| compound | symmetry | method | compression modulus [GPa] | expt. |
|---|---|---|---|---|
| L12 PtFe3 | #221 | DFT (PBEsol) | 184 | - |
| VZrF6 | #225 | DFT (PBE) | 79 | - |
| CoGe | P63/mmc | DFT (PBEsol) | 178 | - |
| elemental sulfur (S) | #152 | DFT (PBE) | 6 | S (orthorhombic, Fddd): bulk modulus = 7.7 GPa |